Simulation summary

compound	system	method	remark	ground-state IAO charge of N [e]
Si3N4 capped with SiO2	N atom (bonded to 1 H at 1.01 Å and 2 Si at 1.71 to 1.75 Å; 5.1 Å from the defect's centre; 2.9 Å into the amorphous Si3N4 from the other interface) at an N vacancy (charge -1; 5.8 Å into the amorphous Si3N4 from the interface) in a stack	HSE06	one small model of the interface; a lower structure may be missing	-1.03
pseudomorphic Al0.25Ga0.75N/GaN(0001)	N atom (bonded to 4 Ga at 1.92 to 1.97 Å; 3.2 Å from the defect's centre; 3.5 Å into the GaN from the interface at the N face (000-1) of GaN) at an N vacancy (charge -1; 3.6 Å into the GaN from the interface at the N face (000-1) of GaN) in a stack	HSE06	one small model of the interface; the alloy is an ordered stand-in	-0.85
bilayer of a-Al2O3 on top of a-InGaZn4O7	added N atom (bonded to 4 Zn at 1.93 to 2.15 Å; 2.2 Å into the amorphous InGaZn4O7 from the interface) at an O vacancy with added N (charge 0; spin moment 1 μB; 2.2 Å into the amorphous InGaZn4O7 from the interface) in a stack	HSE06	one small model of the interface	-1.39
Si3N4/GaN (polar faces)	N atom (bonded to 2 H at 1.01 Å and 1 Si at 1.70 Å; bonded to the added H; 1.6 Å into the amorphous Si3N4 from the interface at the N face (000-1) of GaN) at interstitial H (charge +1; 1.9 Å into the amorphous Si3N4 from the interface at the N face (000-1) of GaN) in a stack	HSE06	one small model of the interface	-0.94